Calculated properties

r²SCAN+rVV10 predicts that the band of the Si-O stretch of OH bonded to Si (mixed with the motion of the slab's own bonds; the lower in wavenumber of 2 such; 2 modes per cell) at the reacting site after the step O-H* + SiMe3(OMe) → O-SiMe2(OMe)* + CH4 on (101) surface of α-cristobalite SiO₂ with 4.9 Q³ silanols/nm² (1.6 nm² cell) (remark: not checked against measurements; the product may have lower forms) has an infrared intensity (per cell, field normal to the surface) of 210 km/mol.